Simulation summary

When the gas-phase reaction WF5(OtBu) → WF5 + OtBu is calculated with CCSD(T)//PBE0-D3(BJ) (remark: not checked against measurements), the bond-breaking enthalpy at 298 K is 412.2 kJ/mol.